Simulation summary

[LAK on r²SCAN geometries] reduced-density amorphous InGaZnO4 (ρ = 4.75 g cm⁻³), Zn atom (bonded to 4 O; 3.95 Å from the defect) at an O vacancy (charge +2; the missing O was bonded to 2 In and 1 Zn; nearest metals Zn at 2.4 Å, Zn at 2.8 Å, In at 2.9 Å, Ga at 3.9 Å and Zn at 4.0 Å) (remark: such values missed their lab check; a learned potential made the glass; includes a lasting rearrangement of the glass; the sign means little, as η is near 1): zinc-67 quadrupolar coupling C_Q = 13.0 MHz
[PBEsol] vacant surface lattice site on (110)-oriented fcc Al, larger supercell (160 sites), unreconstructed surface (remark: not checked against measurements; this ideal face wouldn't be stable in equilibrium): ΔEf (bulk reference) = 0.24 eV
[harmonic transition-state theory on rev-vdW-DF2] CHCHCHCCH* fragmentation step giving CHCHCHC* + CH* on a CoSi(100) slab with an Co/Si mixed termination (remark: this method missed its lab check on barriers): lg(k_fwd/s⁻¹) at 200 °C = 0.3, lg(k_fwd/s⁻¹) at 300 °C = 2.6, lg(k_fwd/s⁻¹) at 400 °C = 4.3, log10 kb (s⁻¹ per site, unit coverages) at 300 °C = 1.3
[ωB97M-V//ωB97X-D3(BJ)] gas-phase dissociation IrCp(CO)(N2)⁺ → IrCp(CO)⁺ + N2 (remark: not checked against measurements): energy of dissociation at 0 K = 1.21 eV
[LAK + Boltzmann transport with a constant mean free path] WAlB MAB phase, r2SCAN-optimized geometry with lattice parameters c < a < b (remark: the same calculation in r2SCAN missed its lab check; so anisotropic that a polycrystal's value can lie far from the mean): Hall carrier density at 295 K from the absolute value of the average Hall coefficient = 0.653 ×10²² cm⁻³, Hall mobility per nm of mean free path at 295 K = 4.10 cm²/(V s)
[r²SCAN+rVV10] Pca2_1 HfO2 (011) slab in vacuum (8 cation layers), polarization along c, 1 OH⁻ adsorbed on the positive surface and 1 H⁺ on the negative surface per 37 Å² cell (remark: not checked against measurements): d_1,2 (cation layers numbered from the P+ surface) = 1.382 Å, d_2,3 (cation layers numbered from the P+ surface) = 1.969 Å, d_3,4 (cation layers numbered from the P+ surface) = 1.720 Å, d_4,5 (cation layers numbered from the P+ surface) = 1.822 Å, d_5,6 (cation layers numbered from the P+ surface) = 1.737 Å, d_6,7 (cation layers numbered from the P+ surface) = 1.861 Å
[r²SCAN+rVV10] bare (010) surface of NiSi (space group Pnma, b < a and b < c), W atom (bonded to 6 F, and to Si of the surface) of intact adsorbed WF6, surface concentration Γ = 0.89 nm⁻² (remark: the thin slab distorts; the surface is metastable, as it has a lower form; partly dissociated, with a bond stretched by over 18%; at best metastable, as a reacted form is lower): minimum W–F bond length = 1.83 Å, largest bonded W–F distance = 2.25 Å, adsorbate–substrate bond distance d(W–Si) = 2.61 Å, vertical distance above the highest heavy atom of the adsorbate-free surface = 2.6 Å
[HSE06] HfZrO4 in Pc, No. 7, H_i center, polar orthorhombic phase, Hf and Zr in alternate (001) planes, charge 0, spin 1/2, about C1 symmetry, nucleus: Hf with 7 O at 2.04 to 2.31 Å and 1 H at 2.41 Å, 3.37 Å from the atom with the most spin (remark: hardly checked against measurements for such a metal; this charge is never the stable one; the isotropic part lacks core polarization): ¹⁷⁷Hf HFC principal value Aii (lowest in magnitude) = -7.43 MHz, ¹⁷⁷Hf HFC principal value Aii (second largest in magnitude) = -10.3 MHz, ¹⁷⁷Hf HFC principal value Aii (greatest in magnitude) = -11.5 MHz